Simulation summary

crystal & symmetry & system & functional & result \\
\hline
HfZr$_2$TiN$_4$ & Cmmm, orthorhombic & - & DFT-r2SCAN & N(E) within ~0.4 eV of E$_F$ 0.377 states/eV per atom \\
ZrTi2N3 & P-3m1 & Nb substituting for Zr, 1 in 4 & PET-OMAD-S (machine-learned potential) & substitution energy E$_{sub}$ 1.30 eV \\